Formula & Space group & Functional & Result \\
\hline
LiVPtCd & F-43m & optB88-vdW & GH 38.57 GPa; aggregate Young's modulus Y (VRH) 105.0 GPa; elastic stiffness coefficient c11 153.8 GPa; elastic stiffness coefficient c12 113.2 GPa; elastic stiffness coefficient c44 59.15 GPa \\
La5Cd2Sn & I4/mcm, tetragonal & PET-OMat-S (machine-learned potential) & GH 16.93 GPa; aggregate Young's modulus Y (VRH) 44.18 GPa; elastic stiffness coefficient c11 58.18 GPa; elastic stiffness coefficient c12 23.97 GPa; elastic stiffness coefficient c13 30.93 GPa; elastic stiffness coefficient c33 50.82 GPa \\
AuCu5 & P-62m, hexagonal & EAM (force field) & GH 24.82 GPa; aggregate Young's modulus Y (VRH) 69.30 GPa; elastic stiffness coefficient c11 139.3 GPa; elastic stiffness coefficient c12 105.0 GPa; elastic stiffness coefficient c13 72.59 GPa; elastic stiffness coefficient c33 231.4 GPa \\
Fe3Pb4 & C2/m, monoclinic & PET-OMat-S (machine-learned potential) & GH 28.30 GPa; aggregate Young's modulus Y (VRH) 72.76 GPa; frequency of the highest optical mode at Γ in the computed cell 190.9 cm^-1; Poisson's ratio (Voigt–Reuss–Hill average) 0.285; speed of sound (longitudinal, polycrystalline) 2.930 km/s; vt (polycrystal) 1.606 km/s \\